| crystal | case | functional | remark | interatomic potential energy U(r) at r = 0.5 Å [eV] | interatomic potential energy U(r) at r = 0.6 Å [eV] | interatomic potential energy U(r) at r = 0.7 Å [eV] |
|---|---|---|---|---|---|---|
| isolated neutral N–Ir diatomic system | most stable electronic state found, E = 0 for the dissociated atoms | scalar-relativistic Hartree-Fock | not checked against measurements | 814.2 | 448.3 | 248.4 |